{"formula": "free-standing α-Al2O3(01-12) thin film (corundum, R-3c, 8 cation layers)", "case": "hkl for a, b, c = 4.8, 4.8, 13.0 Å, (2×2) lateral supercell, no adsorbates, 2 Mg_Al and 1 V_O in each 97 Å² surface cell, dopants mid-film", "xc": "PBEsol on r2SCAN+rVV10 geometries", "remark": "not checked against measurements", "solution energy (taking up rock-salt MgO and giving off corundum) [eV per Mg]": 1.562, "unsigned change in vacuum-level step relative to the undoped film [eV]": 0.26}
{"formula": "polar Pca2₁ phase of Hf0.5Zr0.5O2 with 3.12 cat.% Sc and H on 1.56% of anion sites", "case": "mechanically free, single Zr16Hf15ScO63H SQS, monodomain, long axis as 1, polarization as 3, sign of P taken from the fluorite reference", "xc": "DFT-HSE06", "remark": "not checked against measurements", "d33 [pm/V]": -1.5, "d31 [pm/V]": -3.8, "d32 [pm/V]": -2.0, "d15 [pm/V]": -3.6, "d24 [pm/V]": 6.0, "d33,f piezo coefficient of a clamped thin film (c-axis direction) [pm/V]": -3.12}
{"formula": "fluorinated (110) surface of rutile TiO2 carrying 5.2 F/nm² in terminal positions and 5.2 F/nm² in bridging positions", "case": "etch step *TiF + *O + HF(g) + H2O(g) → *TiF-F + *O-H + H2O(g) (HF splitting its H-F bond over TiF and O, with H2O as the proton's relay), surface unit cell of 1.15 nm²", "xc": "rev-vdW-DF2//r2SCAN+rVV10", "remark": "not checked against measurements; a higher saddle may lie on the way; sensitive to the slab's thickness; the saddle covers only a later part of the step; the surface is metastable, as it has a lower form", "activation barrier relative to the adsorbed state [eV]": 0.85, "transition-state energy relative to the separated reactants [eV]": 0.13}
{"formula": "AlAs (F-43m) with C on 3.12% of the Al sites (6.8×10²⁰ cm⁻³)", "case": "periodic array of neutral dopants, at the undoped r2SCAN lattice, site symmetry -43m", "xc": "DFT-r2SCAN", "remark": "not checked against measurements", "average C nearest-neighbor distance [Å]": 2.181, "shift of C away from its nominal lattice site [Å]": 0.00, "total moment μ_tot per dopant [Bohr magnetons]": 0.84, "average nearest-neighbor distance of the replaced atom in the undoped crystal [Å]": 2.459}
{"formula": "c-indium sesquioxide", "case": "Si atom occupying an O lattice site (Si_O), q = +4, Si displaced from the lattice site on relaxation, similar to a vacancy–interstitial complex, without phonon–carrier scattering", "xc": "PBEsol (partly with r2SCAN force constants) + T-matrix and Boltzmann transport", "remark": "the same calculation in r2SCAN missed its lab check on dopants that give free carriers; the defect's scattering is probably a little low", "defect density required to reduce the lattice thermal conductivity by 10% at 300 K [cm⁻³]": 4.3e+18, "defect density required to reduce the lattice thermal conductivity by 50% at 300 K [cm⁻³]": 7.8e+19}
{"formula": "HI adsorbed on Ru(0001) precovered with 1.3 hfac per nm²", "case": "1.59 nm² cell, hfac: hexafluoroacetylacetonate", "xc": "optB88-vdW//rev-vdW-DF2", "remark": "the same calculation in rev-vdW-DF2 missed its lab check on clean surfaces", "Ead (negative = bound) [eV]": -1.01}
{"formula": "O-site N with added H close to the a-Al2O3/a-In3GaZn2O8 interface", "case": "0.1 Å into the a-In3GaZn2O8 from interface 1", "xc": "DFT-HSE06", "remark": "one site in one model; shallow levels aren't counted; the passivant doesn't stay bonded at the defect; includes a wider rearrangement of the stack; a more oxidized form may be more stable; its depth differs with its charge", "stable charge state at the VBM of amorphous In3GaZn2O8 [e]": 6, "most stable charge state when EF lies at the CBM of a-In3GaZn2O8 [e]": 0.00}
{"formula": "hydroxylated monoclinic HfO2(-111), with 2.3 terminal OH and 2.3 bridging OH per nm²", "case": "ordered monolayer of the silanetriol C8H20O3Si (O-H* + R-Si(OH)3 → O-Si(OH)2R* + H2O, R = octyl), 2.29 molecules per nm², 1 per cell", "xc": "rev-vdW-DF2", "remark": "the silanes aren't cross-linked; protons moved, so the layer isn't quite the equation's product; includes a rearrangement of the surface", "number of gauche defects in the tails [per cell]": 0, "⟨N_bonds⟩ (molecule–surface) [per molecule]": 2, "bond length between the molecule's anchoring Si atom and the substrate O [Å]": 1.64, "bond length between the molecule's anchoring O atom and the substrate Hf [Å]": 2.16}
{"formula": "amorphous multicomponent oxide with In, Ga and Zn cations in a mole ratio of 1:3:6", "case": "Ga atom (bonded to 4 O; 2.75 Å from the defect) at interstitial H (charge -1; as H on metal; nearest metals Zn at 1.7 Å, Ga at 1.9 Å, Ga at 2.8 Å, In at 2.8 Å and Zn at 2.9 Å)", "xc": "DFT-r2SCAN", "remark": "not checked against measurements; a learned potential made the glass; usually not the lowest form at this charge; without the cell's charged background, about 0.2 eV higher per unit of positive charge; with the core hole its sign may differ", "Ga 1s binding energy shift in the initial-state approximation, relative to the Ga mean in the pristine film [eV]": -0.23, "initial-state ΔBE(Ga 1s) vs. the same atom without the defect [eV]": 0.03}
{"formula": "SiO2 on strained Si0.75Ge0.25(110), lattice-matched in-plane to Si", "case": "Si dangling bond (backed by three Si, a centre of the Pb family) near the interface, 0.9 Å into the Si0.75Ge0.25 from interface 1, total charge 0, reaction: Si• + H2S → Si-SH + H", "xc": "LC-ωPBE", "remark": "one path at one site in one model; the bonds that change differ from those named; the released atom ends up bonded, not free; not checked against measurements", "TS energy referenced to the separated reactants, neutral dangling bond and gas-phase H2S [eV]": 1.50}
{"formula": "amorphous-phase GeSe2", "case": "reaction Se-Se + HCl → Se-Cl + H-Se of one molecule with one Se-Se bond, at one typical 2.35 Å bond, attacked Se bonded to 1 Se and 1 Ge, leaving Se bonded to 1 Se and 1 Ge at 99° to the bond", "xc": "PBE0-D3(BJ) on r2SCAN+rVV10 geometries", "remark": "a learned potential made the glass", "computed Eg (Γ point, unreacted cell without the molecule) [eV]": 2.25, "computed zone-center band gap of the supercell with the intact molecule next to the reaction site [eV]": 2.25, "computed Γ-point band gap of the cell at the transition state [eV]": 2.20, "computed HOMO–LUMO gap of the product cell at Γ [eV]": 2.35}
{"formula": "AlN(11-20), otherwise clean", "case": "reaction C2H5* + H* → C2H6(g) (recombinative desorption) at two bonded surface atoms (Al-C2H5 and N-H), 1.07 nm² surface cell", "xc": "r2SCAN+rVV10", "saddle-point distance R(C···H) of the bond formed in the reaction [Å]": 1.48, "TS bond length of the scissile Al-C bond [Å]": 2.11, "TS bond length of the scissile N-H bond [Å]": 1.33, "lower bound on the magnitude of the unstable-mode frequency at the transition state [cm^-1]": 1465}
{"formula": "bare amorphous-InGaZnO4 surface", "case": "band of the rock of CH3 bonded to Al (the lower in wavenumber of 2 such; one mode per cell) at the reacting site after the step AlMe2* → AlMe* + Me* (earlier: AlMe3 monomer dissociates at its bond to Me), 1.2 nm² supercell", "xc": "DFT-PBEsol", "remark": "such values missed their lab check in r2SCAN+rVV10; one small patch, and a learned potential made the glass; the product may have lower forms", "ν̃_harm [cm^-1]": 639}
{"formula": "a bilayer of HfSSe (Se-Hf-S from the bottom) on HfSSe (S-Hf-Se from the bottom) in AbC BcA stacking", "case": "sites lettered from the bottom, anions in capitals", "xc": "rev-vdW-DF2", "remark": "not checked against measurements; sensitive to the choice of valence shells", "ΔE relative to AbC AbC stacking [meV per unit cell]": 28.97, "interlayer spacing d (between the facing atomic planes) [Å]": 3.193}
{"formula": "ζ-niobia", "case": "N interstitial (N_i), dopant-favourable growth limit, μ_N − μ_N(elemental) = -1.03 eV", "xc": "r2SCAN with HSE06 band edges", "remark": "a lower state may be missing; not checked against measurements", "E_f(q = -3, EF = E_VBM) [eV]": 14.66}
{"formula": "baddeleyite (zirconium oxide)", "case": "F–Sc defect pair (F_O–Sc_Zr), most favourable atomic arrangement for each defect charge", "xc": "DD-r2SCAN", "remark": "not checked against measurements", "Ω_rel at q = 0 [Å^3]": -0.2, "biaxial strain coefficient of the formation energy, (001) plane, tensile strain positive, charge state q = 0 [meV/%]": 18, "∂E_form/∂ε for [100] uniaxial loading with free lateral relaxation, tensile strain positive, charge 0 [meV/%]": -8}